First-principles data

Cu4RbFr3 (Pmmm, orthorhombic) by HSE06 (remark: without LO-TO splitting) => highest zone-center phonon frequency 66 cm⁻¹
Bi2Cd2Sr (P-3m1, trigonal) by PBEsol (remark: without LO-TO splitting) => highest zone-center phonon frequency 118 cm⁻¹
Co2La2MgLiSi4 (C222, orthorhombic) by PET-OMat-S (machine-learned potential) (remark: without LO-TO splitting) => highest zone-center phonon frequency 491 cm⁻¹
PbCoRhTi (F-43m, cubic) by HSE06 (remark: not the ground state; without LO-TO splitting) => highest zone-center phonon frequency 208 cm⁻¹
Ga3Pd2RhSc3 (P-62m, hexagonal) by PET-OMAD-S (machine-learned potential) (remark: without LO-TO splitting) => highest zone-center phonon frequency 251 cm⁻¹
Na2H4InO4Br (P4/nmm) by SevenNet-l3i5+D3(BJ) (machine-learned potential) (remark: without LO-TO splitting) => highest zone-center phonon frequency 3558 cm⁻¹
Mg2Zn2S3Te (Pmmm) by PET-OMat-S (machine-learned potential) (remark: without LO-TO splitting) => highest zone-center phonon frequency 296 cm⁻¹
SnIn2Ni6Sb (P-6m2, hexagonal) by PET-OMat-S (machine-learned potential) (remark: without LO-TO splitting) => highest zone-center phonon frequency 282 cm⁻¹
ordered In0.5Ga1.5NAs (Cmm2, orthorhombic) by PET-OMAD-S (machine-learned potential) (remark: without LO-TO splitting) => highest zone-center phonon frequency 472 cm⁻¹
PdNi5 (P-62m) by r2SCAN (remark: without LO-TO splitting) => highest zone-center phonon frequency 270 cm⁻¹
Be2Cd5STe6 (Cm, monoclinic) by PET-OMat-S+D3(BJ) (machine-learned potential) (remark: without LO-TO splitting) => highest zone-center phonon frequency 539 cm⁻¹
ordered YHf0.5Zr0.5Rh6 (I4/mmm, tetragonal) by PET-OMat-S (machine-learned potential) (remark: without LO-TO splitting) => highest zone-center phonon frequency 216 cm⁻¹
Ga4Cu3PdBa2 (P-4m2, tetragonal) by PBEsol (remark: without LO-TO splitting) => highest zone-center phonon frequency 210 cm⁻¹
Sc2AsBi (P4/mmm, tetragonal) by MACE-MPA-0 (machine-learned potential) (remark: without LO-TO splitting) => highest zone-center phonon frequency 242 cm⁻¹
PdSrCl6 (R-3, rhombohedral) by SevenNet-l3i5 (machine-learned potential) (remark: without LO-TO splitting) => highest zone-center phonon frequency 281 cm⁻¹
CuTcF6 (R-3, rhombohedral) by PET-MAD-S 1.6 (machine-learned potential) (remark: without LO-TO splitting) => highest zone-center phonon frequency 545 cm⁻¹
Mn8V (I4/mmm, tetragonal) by PET-OMat-S (machine-learned potential) (remark: without LO-TO splitting) => highest zone-center phonon frequency 273 cm⁻¹
ordered ZrS1.5Se0.5 (Fmm2, orthorhombic) by GFN1-xTB (tight binding) (remark: without LO-TO splitting) => highest zone-center phonon frequency 358 cm⁻¹
C10H24N2NiO6 (C2, monoclinic) by r2SCAN+rVV10 (remark: without LO-TO splitting) => highest zone-center phonon frequency 3484 cm⁻¹
WNiAs2 (P63/mmc, hexagonal) by PBEsol (remark: without LO-TO splitting) => highest zone-center phonon frequency 269 cm⁻¹
Ta2AlYO8 (P2, monoclinic) by MACE-MPA-0 (machine-learned potential) (remark: without LO-TO splitting) => highest zone-center phonon frequency 794 cm⁻¹
Rb2AgCoCl6 (P-3m1) by PBEsol (remark: without LO-TO splitting) => highest zone-center phonon frequency 332 cm⁻¹
Ir3CuRh4Mn4Si4 (P-43m, cubic) by MACE-MPA-0 (machine-learned potential) (remark: without LO-TO splitting) => highest zone-center phonon frequency 341 cm⁻¹
V2TiBaO8 (P-3m1, trigonal) by WC (remark: without LO-TO splitting) => highest zone-center phonon frequency 987 cm⁻¹